First-principles data

Co on Zr's site in HfZrO4 in Cmmm was studied in r²SCAN, where its local moment on the Co atom (charge +1, in its PAW sphere) equals 1.33 μB, its local moment on the Co atom (charge 0, in its PAW sphere) equals 0.95 μB, its local moment on the Co atom (charge -2, in its PAW sphere) equals 2.71 μB and its local moment on the Co atom (charge -3, in its PAW sphere) equals 2.05 μB.
Within r²SCAN, the Co_{i} defect in alpha-AlF3 (remark: a lower state may be missing) is found to have a local moment on the Co atom (charge -1, in its PAW sphere) of 1.95 μB and a local moment on the Co atom (charge -2, in its PAW sphere) of 1.19 μB.